crystal	symmetry	system	functional	remark	WF [eV]
Cu8Se	I4/mmm	(100) surface, 15.6 Å film	optPBE-vdW	doubtful: the cells may differ in a second way, such as a distortion that only some of them made, so their differences needn't come from the stated change	5.1